{"compound": "ordered SrMgZn0.5Hg1.5Si2", "space_group": "Cm", "system": "Cm configuration, 50% heteroatomic pairs", "method": "r2SCAN", "total energy minus that of the Cm configuration in which 39% of pairs are unlike [meV atom⁻¹]": 1.679}